We ran r2SCAN + T-matrix and Boltzmann transport on O_P in c-BP (neutral charge state, 1 unpaired electron, defect concentration 1 × 10²⁰ cm⁻³, T = 300 K, RTA) (remark: this method missed its lab check; leaves out scattering by the defect's spin or reorientation) and found that its frequency at which the cumulative κ_L reaches 50% of its total is 4.1 THz and its Λ_ph at 50% cumulative κ_ph is 610 nm.